Pb3SnO6 (R-3, rhombohedral) was studied in r²SCAN+rVV10, where its conduction-band effective mass equals 2.20 m_0.

Within TPSS, B4P2NSb (P-4m2, tetragonal) is found to have a density of states within about 0.2 eV of the Fermi energy of 0.079 states/eV per atom.